First-principles data

We ran r²SCAN+SOC on the (010) face of Sc5MoN6 [C2/m, #12] (9.3 Å film) and found that its electronic density of states near the Fermi level (within about 0.2 eV) is 0.505 states/eV per atom. We ran r²SCAN+rVV10+SOC on the (11-20) face of Zr4Sn2CN [P-3m1, #164] (6.6 Å film) and found that its electronic density of states near the Fermi level (within about 0.2 eV) is 0.596 states/eV per atom. We ran r²SCAN on the (010) face of Pt5Pd4 [Immm, #71] (16.5 Å film) and found that its electronic density of states near the Fermi level (within about 0.2 eV) is 1.937 states/eV per atom. We ran N12-SX on the (100) face of Y2Pd2Au [P4/mbm, #127] (3.7 Å film) (remark: doubtful) and found that its electronic density of states near the Fermi level (within about 0.2 eV) is 0.675 states/eV per atom. When MgTi5 [P-6m2, #187] is calculated with r²SCAN+rVV10, the electronic density of states near the Fermi level (within about 0.2 eV) is 0.866 states/eV per atom. We ran r²SCAN+SOC on the (100) surface of Ir3Zn7 [C2/m] (13.3 Å film) and found that its electronic density of states near the Fermi level (within about 0.2 eV) is 0.312 states/eV per atom. When VPdAu [I4mm, #107] is calculated with HSE, the electronic density of states near the Fermi level (within about 0.2 eV) is 0.771 states/eV per atom and the average band velocity magnitude at EF is 4.036 10⁵ m/s. We ran GGA-PBEsol on the (110) face of LaZnAl [C2/m, #12] (7.9 Å film) and found that its electronic density of states near the Fermi level (within about 0.2 eV) is 0.865 states/eV per atom. We ran r²SCAN+SOC on the (100) surface of NbIr2Cu [I4/mmm] (7.9 Å film) and found that its electronic density of states near the Fermi level (within about 0.2 eV) is 0.757 states/eV per atom. We ran r²SCAN+SOC on the (0001) face of Mg2Sc2Ag3 [R-3m, #166] (21.3 Å film) and found that its electronic density of states near the Fermi level (within about 0.2 eV) is 0.608 states/eV per atom. When the (010) face of Cu6Zn5Al [Cmmm, #65] (6.3 Å film) is calculated with SOGGA (remark: doubtful), the electronic density of states near the Fermi level (within about 0.2 eV) is 0.512 states/eV per atom. We ran optB86b-vdW on a (111) surface slab of Fr2WBr6 (about 12 Å thick (on the ordered crystal's own axes), with I for the outermost Br) and found that its electronic density of states near the Fermi level (within about 0.2 eV) is 1.202 states/eV per atom. We ran r²SCAN+rVV10 on the (11-20) face of La2NiCuGe2 [P-6m2, #187] (8.3 Å film) and found that its electronic density of states near the Fermi level (within about 0.2 eV) is 0.833 states/eV per atom. When the (110) face of Fe4CoGa [P4/mmm, #123] (8.1 Å film) is calculated with HSE12s (remark: doubtful: the cells may be in different spin or electronic states, so their differences needn't come from the stated change), the electronic density of states near the Fermi level (within about 0.2 eV) is 0.250 states/eV per atom, the spin polarization ratio near the Fermi energy is 7.14 % and the maximum local spin moment is 3.417 Bohr magnetons. When the (100) face of LaCuIrGe2 [I-4m2, #119] (4.2 Å film) is calculated with rev-vdW-DF2, the electronic density of states near the Fermi level (within about 0.2 eV) is 0.664 states/eV per atom. When the (110) surface of Sc6As2S [C2/m] (7.0 Å film) is calculated with r²SCAN, the electronic density of states near the Fermi level (within about 0.2 eV) is 1.355 states/eV per atom. When the (110) face of Mg2TiAu3 [P4/mmm, #123] (8.9 Å film) is calculated with HSE, the electronic density of states near the Fermi level (within about 0.2 eV) is 0.400 states/eV per atom and the maximum local spin moment is 1.317 Bohr magnetons. We ran r²SCAN+SOC on the (11-20) face of Ta4SnC2P [P-6m2, #187] (8.1 Å film) and found that its electronic density of states near the Fermi level (within about 0.2 eV) is 0.493 states/eV per atom. When a (311) surface slab of silver (about 10 Å thick, with Pt for the outermost Ag) is calculated with GGA-PBEsol, the electronic density of states near the Fermi level (within about 0.2 eV) is 0.466 states/eV per atom. When MnAu4Ag [P4/mmm, #123] is calculated with SCAN+rVV10 (remark: not the ground state), the electronic density of states near the Fermi level (within about 0.2 eV) is 0.309 states/eV per atom, the spin polarization ratio near the Fermi energy is -12.37 % and the maximum local spin moment is 4.211 Bohr magnetons. We ran GGA-PBEsol on ZrInAl2 [I-4m2, #119] and found that its electronic density of states near the Fermi level (within about 0.2 eV) is 0.328 states/eV per atom and its average band velocity magnitude at EF is 6.293 10⁵ m/s. When a (100) film of Fe7Ni3 (about 13 Å thick ({110} on the underlying cubic axes), with Mn for the outermost Fe) is calculated with HSE, the electronic density of states near the Fermi level (within about 0.2 eV) is 0.350 states/eV per atom, the spin polarization ratio near the Fermi energy is -37.18 % and the maximum local spin moment is 4.178 Bohr magnetons. We ran r²SCAN on the (001) face of Ti2Ni [I4/mmm, #139] (14.4 Å film) and found that its electronic density of states near the Fermi level (within about 0.2 eV) is 0.890 states/eV per atom, its spin polarization ratio near the Fermi energy is 17.64 % and its maximum local spin moment is 1.246 Bohr magnetons. We ran GGA-PBEsol on the (100) surface of ZrRh2 [Pnma] (8.3 Å film) and found that its electronic density of states near the Fermi level (within about 0.2 eV) is 0.820 states/eV per atom.